| formula | space group | case | functional | remark | result |
|---|---|---|---|---|---|
| Pca2₁ Hf0.5Zr0.5O2 with 6.25% Gd on cation sites, compensated by vacancies on 1.56% of O sites | - | (001) film, biaxial strain ε = -2%, one Hf15Zr15Gd2O63 quasirandom cell, lowest-lying unconstrained +P to −P path found, 32 f.u. | PBEsol | not checked against measurements; the path passes a structure below both polar states | switching barrier 27.2 meV per formula unit |
| the gas-phase dissociative ionization e⁻ + GeH3F → GeH2F + H⁺ + 2 e⁻ | - | - | B2GP-PLYP-D3(BJ)//ωB97X-D3(BJ) | not checked against measurements | thermochemical threshold energy at 0 K 17.10 eV |
| Al(CH2CHCH2)(C2H5)(ads) → Al(C2H5)(ads) + CH2CHCH2(ads) on mixed-terminated (Al/Rh) RhAl(110) | - | - | rev-vdW-DF2 | this method puts whole depositions too far uphill; a bond is so stretched that an adsorbate may be little more than its pieces | reaction energy (each species adsorbed separately) -0.35 eV |
| decomposition of adsorbed BN to B and N adatoms over nickel-terminated delta-Ni2Si(100) (lattice constants ordered b < a < c) | - | - | optB88-vdW//rev-vdW-DF2 | not checked against measurements | reaction energy (each species adsorbed separately) 1.20 eV |
| an adlayer of atomic Co on Al/Co-terminated CoAl(110) | - | 0.91 nm² cell | rev-vdW-DF2 | - | work function (17.6 per nm²) 5.24 eV; mean Bader charge per adsorbate (17.6 per nm²) -0.25 e |
| one Cs atom on free-standing pristine monolayer 1T-TiS2 | - | at the transition state for passing through | r²SCAN+rVV10 | - | distance from the sheet's mid-plane 0.20 Å; Bader charge of Cs 0.71 e; Hirshfeld moment of Cs 0.01 μB; net spin moment 1 μB; shortest Cs-Ti distance 2.78 Å; shortest Cs-S distance 2.83 Å |
| monoclinic ZrO2 | P21/c | vacancy of Zr, net spin 0 μB at charge -2 and 1 μB at charge -3, in a metastable form at charge -2 | HSE06 | one charge is never the lowest (negative U); one vibration describes it poorly; such values missed their lab check | effective phonon energy (charge -2, along the -2/-3 configuration coordinate) 50 meV; effective phonon energy (charge -3, along the -2/-3 configuration coordinate) 30 meV |
| α-aluminum fluoride | R-3c, No. 167 | Ru_i | r²SCAN with HSE06 band edges | a lower state may be missing; the carriers may be the host's own; a charge may not be stable; the guest may have taken a host atom's site; a further charge may be stable | highest stable charge 4 e |
| Si (silicon) | - | Sb_Si-C_i pair, charge +2, spin 1/2, about Cs symmetry, nucleus: Si with 1 C at 1.82 Å, 2 Si at 2.33 Å and 1 Sb at 2.68 Å, 1.82 Å from the atom with the most spin | HSE06 | the isotropic part lacks core polarization | isotropic ²⁹Si hyperfine coupling a 38.5 MHz; axial ²⁹Si hyperfine coupling b (A∥ = a + 2b) -0.45 MHz |
| SiO2 with an amorphous structure | - | one He atom, lowest-energy interstitial site of one cell, centre 3.23 Å from the nearest pristine host atom, shortest contact with the host He···O 3.23 Å | r²SCAN on r²SCAN+rVV10 geometries | not checked against measurements; a learned potential made the glass | solution energy (from the free gas, negative if bound) 0.00 eV |
| amorphous 2:1:2 indium-gallium-zinc oxide | - | O atom (bonded to 2 Ga and 1 Zn; 3.26 Å from the defect) at interstitial H (charge +1; as a hydroxyl; nearest metals Ga at 2.3 Å, Ga at 2.5 Å, Zn at 2.7 Å, Ga at 3.3 Å and In at 3.3 Å) | r2SCAN | not checked against measurements; a learned potential made the glass; includes a lasting rearrangement of the glass; without the cell's charged background, about 0.2 eV higher per unit of positive charge; with the core hole its sign may differ | initial-state O 1s binding-energy shift (relative to its element's mean in the defect-free film) 0.20 eV; initial-state O 1s binding-energy shift (relative to the same atom without the defect) 0.29 eV |
| the aqueous cleavage of the Mo-O bond of MoO2(OH)-OMoO2OH (a cluster model of MoO3) by HCl | - | 3 further explicit waters, etchant at 1 mol/L, its parts already together, a path on which the metal first binds the new group | r²SCAN-D4/SMD//B3LYP-D4 | this method missed its lab check; includes the metal's uptake of water; the metal may hold too few waters; forms with a further bridge, which can be much lower, were left out | Gibbs energy of the product complex relative to the separated reactants (25 °C) -1.8 kJ/mol |
| hydroxylated α-Al2O3(0001), with 15.3 bridging OH per nm² | - | reaction O-AlMe2* + H2O2 → O-AlMe(OMe)* + H2O (oxidant's insertion; following O-H* + AlMe3 → O-AlMe2* + CH4; the grafted Al is bonded to one O and one OH of the surface), 1.37 nm² cell | RPBE//r²SCAN+rVV10 | not checked against measurements | adsorption energy before reaction (negative if bound) 0.07 eV; reaction energy (from the separated reactants to the separated products) -3.63 eV; reaction energy (from the separated reactants to the separated products, at the best site found) -3.84 eV; reaction energy (from the separated reactants to the adsorbed products, before desorption) -3.93 eV; desorption energy of the gaseous product 0.30 eV |
| interstitial F in amorphous InGaZnO4 of low density (5.24 g/cm³) | - | mean over sites, Fermi level at the conduction band minimum, against ½F2 | r2SCAN | a learned potential made the glass; not checked against measurements | formation energy (charge -1) -3.29 eV |
| 4H-silicon carbide | P63mc, No. 186 | Ti_i, spin state with total moment 2 μB for defect charge +2 and 3 μB for defect charge +1 | DD-r²SCAN | - | transition level above valence band (+2/+1) 2.04 eV; transition level below conduction band (+2/+1) 1.46 eV |
| the aqueous equilibrium [Ni(H2O)6]²⁺ ⇌ [Ni(OH)(H2O)5]⁺ + H⁺ | - | - | r²SCAN-D4/SMD//B3LYP-D4 with 12 explicit outer waters | the same calculation in ωB97M-V/SMD missed its lab check; the method's mean absolute error on like measurements is 2.6 log units | pKa at 25 °C 4.5 |